DFT results

When BaPd$_{3}$Al$_{2}$ (space group P6/mmm) is calculated with r2SCAN, the volume is 19 Å3/atom.
When Sc4Ag2AuIn (space group R-3m) is calculated with r2SCAN, the calculated band gap in the presence of spin-orbit coupling is 0.00 eV.
When La$_{5}$AlSe$_{4}$ (space group I4/m) is calculated with r2SCAN+rVV10, the volume is 29 Å3/atom.
We ran r2SCAN+U on BaFeNpO$_{5}$ (space group C2/c) and found that its iron site moment is 3.32 μ_B and its neptunium site moment is 1.08 μ_B.